HSE06 gives N-on-O substitutional defect near the amorphous Al$_2$O$_3$/amorphous InGa$_3$Zn$_2$O$_8$ heterointerface (2.5 Å into the amorphous InGa3Zn2O8 from interface 1, at a site bonded to 2 Ga + 2 Zn) (remark: one site in one model; a metastable level; the glass itself may hold the carrier; includes a wider rearrangement of the stack; not converged with the cell's size; an unsure charge correction; this method missed its lab check; includes rebonding) an ε$_{vert}$(+4→+5) − E$_{VBM}$(a-InGa$_3$Zn$_2$O$_8$) of 0.84 eV, an E$_{relax}$ after vertical transition (+4 → +5) of 1.97 eV and a configuration-coordinate difference ΔQ between the +5 and +4 charge states of 10.8 amu^½ Å.